First-principles data

DFT (r2SCAN) gives an orthorhombic ordered Zr0.5Ti0.5Si(120) slab in Pmn21 an electron work function of 4.25 eV.

DFT (r2SCAN) predicts that a tetragonal ordered CeSe0.5S0.5(110) slab in P4/mmm has an electron work function of 2.26 eV.

r2SCANh gives orthorhombic HfZr2N4 in Pnma a net magnetization of 0.00 μ_B/atom.

r2SCAN+rVV10 gives a cubic ordered Ge0.125Si0.875(100) slab in P-43m (remark: may be polar) an E_surf of 1.54 J/m2.